Calculations on interstitial Ta in zinc-blende AlP (space group F-43m) with DFT (r2SCAN) yield a closest tantalum–phosphorus distance, charge state +3 of 2.59 Å, a closest tantalum–aluminum distance, charge state +2 of 2.60 Å, a closest tantalum–aluminum distance, charge state +1 of 2.53 Å and a closest tantalum–aluminum distance, charge state 0 of 2.51 Å.